DFT (r2SCAN) predicts that Sr2Ir2Si (C2/c) has a Vzz at the Sr nucleus of 12.3 ×10²¹ V/m², a η of the EFG at Sr of 0.90, a size of the Sr NMR quadrupolar coupling CQ of 90.7 MHz, a maximum strontium nuclear quadrupole resonance (NQR) frequency of 14.1 MHz, a Vzz at the Si nucleus of -3.98 ×10²¹ V/m² and a η of the EFG at Si of 0.68.
r²SCAN+rVV10 gives CuInTiTe3 (Cmcm) an elastic constant C44 of 8.8 GPa, an elastic constant C55 of 22.2 GPa and an elastic constant C66 of 33.5 GPa.